DFT-HSE06 run on C interstitial near the Al2O3/4H-SiC(0001) interface, 0.5 Å past interface 2 into amorphous Al2O3 on the 4H-SiC(000-1) C face, bonds to 1 C and 3 Si when charged +2, to 2 Al, 1 C and 1 Si when charged -4 (remark: one site in one model; includes a wider rearrangement of the stack; involves a charge that breaks a bond of the interface's own; not converged with the cell's size; this method missed its lab check) finished: defect effective U parameter centered on charge state -1 = -1.13 eV, defect effective U parameter centered on charge state -2 = 1.94 eV
DFT-r2SCAN run on V_O near the orthorhombic HfO2(100)/amorphous Al2O3 interface, at a depth of 1.9 Å in amorphous Al2O3 from interface 2, 3-fold coordinated by Al (remark: one site in one model; not converged with the cell's size; a lower structure may be missing; the same calculation in HSE06 missed its lab check) finished: defect effective U parameter centered on charge state +1 = -1.18 eV
HSE06 (relaxed in HSE06) run on interstitial O2 in amorphous InGaZnO_x (In:Ga:Zn = 2:1:2), averaged over sites neighbouring voids (remark: a learned potential made the glass; not checked against measurements, and a related check on crystals missed) finished: effective U parameter (correlation energy) = 0.12 eV
TASK run on Si vacancy near the Si3N4/Si(001) interface, 9.3 Å into the Si from interface 1, at a site bonded to 4 Si (remark: one site in one model; a nearby site is lower; a lower state of another sort isn't counted; the defect moves or rebonds away from this site; the carrier is trapped on other atoms nearby; the same calculation in HSE06 missed its lab check) finished: defect effective U parameter centered on charge state -1 = 0.45 eV
DFT-r2SCAN run on a Si vacancy near the interface of SiO2 on Si(111), 1.5 Å into the Si from interface 2, at a site bonded to 4 Si (remark: one site in one model; the defect moves or rebonds away from this site; includes a wider rearrangement of the stack; the carrier is trapped on other atoms nearby; the same calculation in HSE06 missed its lab check) finished: defect effective U parameter centered on charge state 0 = 1.06 eV
TASK run on an Al vacancy near the interface of SiO2 on the polar faces of Al0.25Ga0.75N, 1.4 Å into the Al0.25Ga0.75N from interface 2, the N face, (000-1), of Al0.25Ga0.75N against SiO2, at a site bonded to 4 N (remark: one site in one model; the defect moves or rebonds away from this site; includes a wider rearrangement of the stack; not converged with the cell's size; the same calculation in HSE06 missed its lab check) finished: defect effective U parameter centered on charge state +3 = 0.44 eV, defect effective U parameter centered on charge state +2 = 1.05 eV, defect effective U parameter centered on charge state +1 = 0.69 eV
DFT-HSE06 run on V_O defect in the interface region of a-La2O3 on a-HfO2, at a depth of 1.5 Å in amorphous La2O3 from interface 2, with 1 Hf and 2 La nearest neighbors (remark: one site in one model; a lower structure may be missing; this method missed its lab check) finished: defect effective U parameter centered on charge state +1 = 0.21 eV
DFT-HSE06 run on single N-for-O substitution in an amorphous oxide with cation composition In:Ga:Zn = 2:2:1, avg. over sites (remark: a learned potential made the glass; not checked against measurements, and a related check on crystals missed; a single hole may be bound too weakly) finished: effective U parameter (correlation energy) = 0.14 eV